crystal  space group  system  functional  remark  result
fluorite-type Sn₂Pt  Fm3̄m, #225  -  DFT-PBEsol  without LO-TO splitting  ω_max(Γ) 144 cm-1
Cd3In  Immm  -1.6% uniaxial strain along [100]  PW91  -  density of states N(E) averaged over approximately EF ± 0.2 eV 0.322 states/eV per atom; average Fermi velocity 12.39 10⁵ m/s